DFT results

amorphous Ta2O5 with 4.7 OH per nm², reaction [C4H9S]* + MoCl5 → Cl* + [C4H9S]MoCl4 at a full inhibitor layer of butanethiol (bound by BuSH + OH* → C4H9S* + H2O; 3.1 per nm²), 1.27 nm² cell, gas at 10 Pa; transition-state theory on r2SCAN+rVV10 (remark: not checked against measurements; a higher saddle may lie on the way; from a constrained structure, not a true saddle; one patch of a glass that a learned potential made; the products lie above the transition state; the slab has a lower form; with estimated vibrations); activation energy for reaction out of the adsorbed state from the Arrhenius equation at 400 °C: 0.26 eV; log10 of the prefactor of the reaction from the adsorbed state in s⁻¹ at 400 °C: 13.2; log10 of the rate constant from the adsorbed state in s⁻¹ at 400 °C: 11.3
single gas-phase pair of neutral Co and Kr atoms, minimum-energy electronic state among those found; scalar-relativistic r2SCAN; E(HOMO) at a distance of 0.25 Å: -2.32 eV; E(HOMO) at a distance of 0.3 Å: -3.03 eV; E(HOMO) at a distance of 0.35 Å: -4.73 eV; E(HOMO) at a distance of 0.4 Å: -4.31 eV; E(HOMO) at a distance of 0.45 Å: -4.75 eV; E(HOMO) at a distance of 0.5 Å: -3.79 eV
gas-phase reaction CrO2(OiPr)2 → CrO2(OH)(OiPr) + propene; PBE0-D3(BJ) (remark: not checked against measurements); reaction enthalpy change, ΔH_rxn (298 K): 89.1 kJ mol⁻¹; reaction entropy at 298 K and 1 bar: 189 J/(mol K)
reaction RhOF2(g) + e⁻ → RhOF⁺(g) + F(g) + 2e⁻; r2SCAN-D4//ωB97X-D3(BJ) (remark: not checked against measurements); thermodynamic threshold energy at 0 K: 13.87 eV